At the HSE06 level, a neutral Cl vacancy in a sheet of AlOCl (24-atom cell) (remark: doubtful) shows an electron affinity of 4.12 eV. At the HSE06 level, the (010) SnPb₄S₄Se surface in Imm2, no. 44 (5.9 Å film) shows an electron affinity of 2.70 eV. According to PBEsol, the (010) ZrKSe₂F surface in P2₁/m, no. 11 (5.7 Å film) has an electron affinity of 3.96 eV. According to PBEsol, the (001) NbNa₃Se₄ surface in I4̄3m, no. 217 (14.7 Å film) has an electron affinity of 4.37 eV. At the LDA level, the (11-20) surface of CaAlAsO in P63mc (7.8 Å film) shows an electron affinity of 2.66 eV. According to r2SCAN, the (100) surface of Cs5AuBr4 in I4/mmm (10.2 Å film) has an electron affinity of 1.39 eV. At the HSE12 level, the (010) HgNaSe surface in C2/m, no. 12 (8.0 Å film) shows an electron affinity of 2.65 eV. According to LDA, the (100) surface of GaAlN2 in Pca21 (8.2 Å film) has an electron affinity of 3.80 eV. According to HSE06, the (11-20) surface of CsNaPH in P3m1 (10.2 Å film) has an electron affinity of 1.67 eV. According to r2SCAN+SOC, the (001) PdRa₂O₃ surface in Immm, no. 71 (6.7 Å film) has an electron affinity of 1.75 eV. According to TM, the (100) surface of CsAuS in Cmcm (10.4 Å film) has an electron affinity of 2.16 eV. According to PBEsol, the (100) surface of Al5P2AsSb2 in Imm2 (4.1 Å film) has an electron affinity of 3.79 eV. According to r2SCAN+rVV10, the (100) OsCs₂O₂Cl₄ surface in I4/mmm, no. 139 (14.4 Å film) has an electron affinity of 4.45 eV. According to r2SCAN, the (110) AgAsO₃ surface in C2/m, no. 12 (12.2 Å film) has an electron affinity of 5.31 eV. According to HSE06, the (010) surface of PdSeI2 in P-1 (12.7 Å film) has an electron affinity of 5.74 eV. At the HSE06 level, the (010) PdK₂S₂ surface in Cmc2₁, no. 36 (22.9 Å film) shows an electron affinity of 2.46 eV.